Calculated properties

amorphous oxide with a metal composition of In:Ga:Zn = 1:1:2, O vacancy with one H 4.0 Å away (charge 0; as H on metal; the missing O was bonded to 2 In and 2 Zn; the metals nearest to the vacant site are Ga at 1.8 Å, In at 2.0 Å, Zn at 2.1 Å, Zn at 2.8 Å and Zn at 3.3 Å) by LAK on r2SCAN geometries (remark: not checked against measurements; a learned potential made the glass; this form is never the stable one in HSE06) -> standard deviation σ of the entire In, Ga and H hyperfine pattern in ESR 67.5 mT, standard deviation of the complete electron paramagnetic resonance line shape from hyperfine coupling to all indium, gallium and hydrogen nuclei but the single largest contributor 33.2 mT, fractional spin participation ratio in a supercell of approximately 160 atoms 0.066